Computed values

With rVV10, we obtain for a two-dimensional (2D) nanosheet of HMnCl3 [No. 2] (1L nanosheet) (remark: not the ground state) a formation energy of -0.92 eV per atom.